First-principles data

With PBEsol on HSE06 geometries, we obtain for Pd on the Si site (Pd_Si) in zincblende SiGe (an ordered alloy, charge -1, spin 1/2, about C1 symmetry, nucleus: Si with 4 Ge at 2.40 to 2.41 Å, 3.99 Å from the atom with the most spin, mean of 2 alike) (remark: not the lowest state that a search found; the ground state is unsure; sensitive to the k-mesh) a spin density integrated over the atom's Voronoi cell of 0.017 electrons.

With harmonic transition-state theory on rev-vdW-DF2, we obtain for the reaction Co(tmeda)Cl2* → Co(CH3N(CH2)CH2CH2N(CH3)CH3)Cl2* + H* on Co/Si-terminated CoSi(100) precovered with 3.8 I per nm² (1.56 nm² cell, tmeda: tetramethylethylenediamine) (remark: this method missed its lab check on clean surfaces' barriers; the search may have missed a lower arrangement of the layer; may be too fast, as any rise to the separated fragments isn't counted) a 200 °C forward rate constant, log10(k/s⁻¹) of -1.1, a 300 °C forward rate constant, log10(k/s⁻¹) of 1.1 and a 400 °C forward rate constant, log10(k/s⁻¹) of 2.7.

With DFT (r2SCAN), we obtain for an O atom (bonded to 2 In and 2 Zn; 3.47 Å from the defect) at an O vacancy holding one H (charge +1; as H on metal; the missing O was bonded to 2 In and 1 Ga; nearest metals Ga at 1.8 Å, In at 2.5 Å, In at 2.5 Å, Zn at 3.2 Å and In at 3.6 Å) in amorphous In-Ga-Zn oxide (In:Ga:Zn = 5:1:6) (remark: such values missed their lab check; a learned potential made the glass) an electric quadrupole coupling constant C_Q of the O-17 nucleus of 4.32 MHz and an electric field gradient asymmetry parameter of 0.38.

With transition-state theory with Eckart tunneling on ωB97M-V//ωB97X-D3(BJ), we obtain for the gas-phase protolysis ZrF4 + CH3CH(CH3)OH → Zr(CH3CH(CH3)O)F3 + HF (remark: this method missed its lab check on rates; overstated, as the saddle lies below the reactants) a common logarithm of the limiting high-pressure reaction probability per collision at 100 °C of -4.6, a common logarithm of the limiting high-pressure reaction probability per collision at 200 °C of -4.8, a common logarithm of the limiting high-pressure reaction probability per collision at 300 °C of -5.0 and a common logarithm of the limiting high-pressure reaction probability per collision at 400 °C of -5.1.